Sc-Ni compound ScNi₈ (space group I4/mmm) by r2SCAN -> cell volume per atom 11 Å3/atom
lithium yttrium magnesium sulfide LiYMg₂S₄ (space group P2/m) by r²SCAN + spin-orbit coupling -> SOC-induced valence-band spin splitting 0.00 meV, spin-splitting parameter α of the valence band 0.00 eV Å, conduction-band spin splitting 0.00 meV, linear spin-splitting coefficient of the conduction band 0.00 eV Å